DFT results

Task: estimate the r²SCAN+rVV10 result for hexagonal Hf2S(0001) on a cubic ScAs(100) substrate.
Answer: work of separation 2.61 J m-2, shortest interatomic distance across the interface 2.65 Å and contact potential difference Φ(film) − Φ(substrate) 0.11 eV

Task: estimate the r²SCAN+rVV10 result for a NiAl(110)/SrF2(111) (fluorite type) stack (remark: this method failed a lab check: a work of adhesion's change between two substrates).
Answer: work of separation 0.50 J m-2, W_adh (upper limit 2 × metal surface energy) 0.50 J m-2 and wetting angle θ 139 deg